[DFT-PBEsol] Sc2RuPd (P4/mmm), (110) surface, 4.6 Å film: work function = 3.87 eV
[DFT (r2SCAN)] MnPd4Cu4, (110) slab, about 11 Å thick (on the ordered crystal's own axes), with Au for the outermost Cu: work function = 5.00 eV
[hybrid DFT (HSE06)] Hf2CrIn (P4/mmm), (110) surface, 4.6 Å film (remark: doubtful: the cells may be in different spin or electronic states, so their differences needn't come from the stated change): work function = 4.20 eV
[hybrid DFT (HSE06)] orthorhombic MnNi5 (Cmmm), (010) slab, 10.5 Å film (remark: doubtful): work function = 4.07 eV
[DFT (r2SCAN)] TaCrGaC (P-3m1), (11-20) surface, 7.5 Å film (remark: doubtful): work function = 3.91 eV
[DFT (r2SCAN)] hexagonal Mg2RhSi (P63/mmc), (11-20) slab, 10.4 Å film: work function = 4.26 eV
[hybrid DFT (HSE06)] rhombohedral PtPdAgB (R3m), (11-20) slab, 6.1 Å film: work function = 4.77 eV
[r2SCAN+D3(BJ)] rhombohedral As3Se4 (R-3m), 2D sheet, 1 layer: work function = 4.51 eV